formula & space group & system & theory & number of unpaired electrons (q = +2) & number of unpaired electrons (q = +1) & number of unpaired electrons (q = 0) & number of unpaired electrons (q = -1) & number of unpaired electrons (q = -2) \\
\hline
Cd$_{2}$ZnTe$_{3}$ & #9 & $\mathrm{Te_{Zn}}$ defect & r2SCAN+rVV10 with HSE06 band edges & 0.00 & 1 & 0.00 & 1 & 0.00 \\